Calculated properties

DFT-r2SCAN predicts that Pd₆TeZr (space group P4/mmm) has a calculated band gap E_g of 0.00 eV.
DFT-HSE06 gives Y7RhBr12 (space group R-3) a calculated band gap E_g of 0.49 eV.
DFT-r2SCAN gives B₂PRu₅Ta₂ (space group P4/mbm) a calculated band gap E_g of 0.00 eV.
DFT-HSE06 gives Na₃O₁₂U₄ (space group R3̄) a calculated band gap E_g of 2.91 eV.
r2SCAN+rVV10 gives GePTe₂Y₄ (space group P2/m) a calculated band gap E_g of 0.00 eV.
DFT-HSE06 predicts that C₆H₈ClN₃O₅ (space group P1̄) has a calculated band gap E_g of 4.17 eV.
DFT-r2SCAN gives CuMg₄Rh (space group P4/mmm) a calculated band gap E_g of 0.00 eV.
DFT-r2SCAN gives Ag₆CaY₅ (space group Cmmm) a calculated band gap E_g of 0.00 eV.